WMo₂Si₆ in C222, neutral Mo vacancy defect, supercell size: 36 atoms, reference: pure elements by PBE (remark: doubtful: it includes the strain energy of another functional's geometry) → E_f 2.76 eV